Simulation summary

- InGaZnO4 quenched into the amorphous state at 270 K ps⁻¹, O atom (bonded to 3 In and 1 Ga; 3.36 Å from the defect) at an O vacancy (charge 0; the missing O was bonded to 2 In and 1 Ga; nearest metals Ga at 1.7 Å, In at 2.0 Å, In at 2.5 Å, Zn at 2.9 Å and In at 3.0 Å): r2SCAN meta-GGA (remark: such values missed their lab check; a learned potential made the glass) ¹⁷O quadrupole coupling C_Q (eQV_zz/h) 1.98 MHz, electric field gradient asymmetry parameter 0.72
- Si, zinc on a lattice site (Zn_Si), charge 0, spin 1, about C3v symmetry, nucleus: Si with 4 Si at 2.34 to 2.36 Å, 3.81 Å from the atom with the most spin, mean of 3 alike: DD-PBE0 on HSE06 geometries (remark: the ground state is unsure; sensitive to the k-mesh; the isotropic part lacks core polarization) ²⁹Si isotropic hf coupling (Axx + Ayy + Azz)/3 -1.71 MHz, b(²⁹Si) (A∥ = a + 2b) -1.23 MHz
- elementary step HCHO* + * → CH2* + O* on Mo(110): rev-vdW-DF2 (remark: this method missed its lab check) intrinsic activation energy of the surface step, from the adsorbed reactant 0.41 eV, transition-state energy referenced to the vapor-phase reactant -1.98 eV
- gas-phase dissociative ionization e⁻ + GaCl(OiPr) → Ga(OiPr)⁺ + Cl + 2 e⁻: CCSD(T)//ωB97X-D3(BJ) (remark: not checked against measurements) thermochemical threshold at 0 K 11.06 eV